KGe3TaO9 in P-6c2
functional: r²SCAN
high-frequency relative permittivity: 3.01
lowest optical phonon frequency at Γ: 62 cm⁻¹
frequency of the highest optical mode at the Γ point (LO–TO splitting included): 987 cm⁻¹
average frequency ω_avg of the polar lattice vibrations: 146 cm⁻¹

LaBiAl2O6 in R3
functional: HSE06
high-frequency relative permittivity: 4.78
lowest optical phonon frequency at Γ: 77 cm⁻¹
frequency of the highest optical mode at the Γ point (LO–TO splitting included): 765 cm⁻¹

InF3 (indium fluoride) in R-3c
functional: r²SCAN
high-frequency relative permittivity: 2.22
lowest optical phonon frequency at Γ: 117 cm⁻¹
frequency of the highest optical mode at the Γ point (LO–TO splitting included): 602 cm⁻¹

Li2MoO4 (lithium molybdate) in I-4
functional: r²SCAN
high-frequency relative permittivity: 2.79
lowest optical phonon frequency at Γ: 196 cm⁻¹
frequency of the highest optical mode at the Γ point (LO–TO splitting included): 924 cm⁻¹